Computed values

## Si(CH₃)₃ + GeH₃Cl abstraction channel of the gas-phase SiCl(CH₃)₃ + GeH₃ reaction
ωB97X-D3(BJ) results
ΔS‡(298 K, 1 bar) relative to separated reactants on the doublet surface: -143.1 J/(mol K)
ZPE correction to the doublet barrier height measured from the isolated reactants: 7.2 kJ/mol

## vapor-phase conversion of SiH₂ClCH₃ and AlH₃ into SiH₃Cl and AlH₂(CH₃) by exchange of ligands
ωB97X-D3(BJ) results
entropy change from separated reactants to the transition state on the singlet potential energy surface at 298 K and 1 bar: -159.5 J/(mol K)
ZPE correction to the singlet barrier height measured from the isolated reactants: 14.6 kJ/mol